Task: estimate the PBEsol result for Heusler NbRu2Al (under uniaxial strain of -1.6% in the [001] direction) (remark: without LO-TO splitting).
Answer: maximum zone-center phonon frequency (no LO-TO splitting) 321 cm⁻¹

Q: What does r2SCAN give for LaAgMg4In [P4/mmm, tetragonal]?
A: The D_calc is 4.371 g cm⁻³, the ⟨d_NN⟩ is 2.967 Å, the a-axis length is 4.754 Å, the c is 7.713 Å, the average distance from In to its 11 nearest neighbors is 3.342 Å and the average distance from Mg to its 11 nearest neighbors is 3.224 Å.

Q: What does TM give for Ga4AlPAs4 [R3m, rhombohedral] ((0001) plane strained biaxially by -1.5%)?
A: The calculated direct gap E_g,dir is 1.089 eV.

Q: What does GFN1-xTB (tight binding) give for 2H-tungsten(IV) selenide (under +2.4% shear between [11-20] and [1-100])?
A: The lowest optical-branch frequency at the BZ center (negative for an imaginary mode) is 22.51 cm⁻¹.

Task: estimate the WC result for LaPt5 [P6/mmm, hexagonal].
Answer: density of states within about 0.2 eV of the Fermi energy 0.647 states/eV per atom

Task: estimate the DD-r2SCANH result for ordered HgBr1.5I0.5 [Cm, monoclinic] (at 1 GPa).
Answer: calculated energy band gap 3.5 eV

Q: What does LDA give for RuNiPt2 [Fm-3m, cubic] (constrained to the RuNiAl2 lattice)?
A: The magnetization M is 0.3 Bohr magnetons per atom.

Task: estimate the r2SCAN result for CsGaSbH [P3m1, trigonal].
Answer: conduction-band effective mass 0.07 mₑ

Q: What does DD-PBE0 give for GaAl5Sb6 [Pmm2, orthorhombic]?
A: The calculated energy band gap is 1.3 eV.

Q: What does PBEsol give for Na3LiSr2O4 [Cm, monoclinic] (under biaxial strain of +2% in the (100) plane, other dimensions fixed)?
A: The static dielectric constant κ is 15.

Task: estimate the r2SCAN0 result for InAl2As2Bi [Pm, monoclinic] (remark: doubtful).
Answer: calculated direct gap E_g,dir 0.909 eV

Task: estimate the PBEsol result for Lu3ScB8 [P6/mmm, hexagonal] (remark: doubtful).
Answer: maximum zone-centre vibrational frequency of the computational cell 737.0 cm⁻¹

Task: estimate the AM05 result for Li2IrGa [F-43m, cubic].
Answer: density of states within about 0.2 eV of the Fermi energy 0.287 states/eV per atom, Fermi-surface average of v_F 8.361 10⁵ m/s, free-carrier plasma energy averaged over all directions 6.574 eV and (ρλ)_avg over directions 10.10 10⁻¹⁶ Ω m²

Task: estimate the PBEsol result for ordered Si1.5Ge0.5C3 [Cm, monoclinic].
Answer: lowest optical-branch frequency at the BZ center (negative for an imaginary mode) 160.9 cm⁻¹

Task: estimate the r2SCAN+rVV10 result for Ta2W2S7Se [P3m1, trigonal].
Answer: atomic volume 19 Å³/atom

Q: What does HSE06 give for ZrZn2Sb [I-4m2, tetragonal]?
A: The calculated energy band gap is 0.0 eV.

Task: estimate the PBEsol result for In4GaP3As2 [R3m, rhombohedral].
Answer: C44 27.92 GPa, Poisson's ratio ν_H in the Hill approximation 0.289, Vickers hardness predicted by an empirical model 4.706 GPa, longitudinal sound velocity v_l (polycrystalline) 4.565 km s⁻¹, polycrystalline shear wave velocity 2.486 km s⁻¹ and Debye temperature from elastic constants 280.8 K

Task: estimate the PBEsol result for Pd2NiSn [P4/mmm].
Answer: atomic volume 15 Å³/atom

Q: What does r2SCAN give for K2Bi2O2SSe [P4mm, tetragonal]?
A: The hole conductivity effective mass (directional harmonic mean) is 1.062 mₑ.

Q: What does PET-OMat-S (machine-learned potential) give for Hf2N2Se [P6_3/mmc, hexagonal] ((0001) plane strained biaxially by +0.75%)?
A: The atomic volume is 15 Å³/atom.

Task: estimate the LAK result for Pd2PtAl [P4/mmm, tetragonal].
Answer: enthalpy of formation -0.5 eV/atom

Task: estimate the PBEsol result for MgAu2AgAl2 [P-3m1, trigonal] (remark: without LO-TO splitting).
Answer: maximum zone-center phonon frequency (no LO-TO splitting) 269 cm⁻¹

Q: What does PBEsol give for MgCuP [P63mc] (remark: without LO-TO splitting)?
A: The maximum zone-center phonon frequency (no LO-TO splitting) is 323 cm⁻¹.

Task: estimate the PBEsol+DMFT result for HfV3S3Se5 [P3m1, trigonal].
Answer: calculated energy band gap 0.0 eV

Q: What does r2SCAN+rVV10 give for SrPb2O2F2 [C2/m, monoclinic]?
A: The enthalpy of formation is -2.4 eV/atom.

Q: What does PET-OMAD-S (machine-learned potential) give for Al2SSe2 [Imm2, orthorhombic] (constrained to the Ga2SSe2 lattice)?
A: The lowest optical-branch frequency at the BZ center (negative for an imaginary mode) is 101.7 cm⁻¹.

Q: What does r2SCAN give for A15 Cr3Ge ((111) plane strained biaxially by -3%) (remark: without LO-TO splitting)?
A: The maximum zone-center phonon frequency (no LO-TO splitting) is 357 cm⁻¹.

Q: What does r2SCAN give for CdGeAsP [I2_12_12_1, orthorhombic]?
A: The average distance from As to its 4 nearest neighbors is 2.532 Å.

Task: estimate the r2SCAN result for NaLaAuP [F-43m, cubic].
Answer: conduction-band effective mass 0.18 mₑ

Task: estimate the r2SCAN result for InB2P2Sb [P3m1, trigonal].
Answer: D_calc 4.840 g cm⁻³, ⟨d_NN⟩ 2.169 Å, a-axis length 3.692 Å, c 9.304 Å and mean distance d_avg of the 4 nearest atoms from the In site 2.459 Å

Task: estimate the r2SCAN result for InGa3Sb3As [Cm, monoclinic].
Answer: D_calc 5.505 g cm⁻³, ⟨d_NN⟩ 2.590 Å, a-axis length 14.41 Å, lattice constant b 4.328 Å, c 7.505 Å and ∠(a, c) of the conventional cell 99.97 degrees

Task: estimate the HSE06+D3 result for YHTeSe [Pm, monoclinic].
Answer: lowest optical-branch frequency at the BZ center (negative for an imaginary mode) 36.31 cm⁻¹